S on the Si site at the coincidence interface between tetragonal MoSi₂(110) and Ta-terminated TaN(0001) in the WC structure, one solute atom per 0.71 nm², with TaN strained 2.8% and 2.5% to fit a 4:9 surface-cell match at 0.1° rotation / r2SCAN (remark: not checked against measurements; an idealized interface, with no sites tried inside the TaN; the host has moments that may be an artifact; the conductor would break within itself first) / free-surface segregation energy from a substitutional site in bulk MoSi2 (negative if bound) (solute on the MoSi2 fracture surface): -2.74 eV
Cl substituting for Si at the coincidence interface of tetragonal MoSi2(110) with Ti(0001), one solute atom per 0.71 nm², matched at 4:9 surface cells, rotated by 0.1°, Ti strained by 2.8% and 2.5% / r2SCAN (remark: not checked against measurements; an idealized interface, with no sites tried inside the Ti; a lower structure may exist; a lower, rearranged form isn't counted; the conductor would break within itself first) / free-surface segregation energy from a substitutional site in bulk MoSi2 (negative if bound) (solute on the Ti fracture surface): -6.40 eV
Cu_Mo substitutional defect at the coincidence-site interface of tetragonal-phase MoSi₂(110) and Ti-terminated TiN(111), one solute atom per 0.71 nm², with TiN strained 0.9% and 0.6% to fit a 4:9 surface-cell match at 0.1° rotation / r2SCAN (remark: not checked against measurements; an idealized interface, with no sites tried inside the TiN; the conductor would break within itself first) / free-surface segregation energy from a substitutional site in bulk MoSi2 (negative if bound) (solute on the TiN fracture surface): -1.58 eV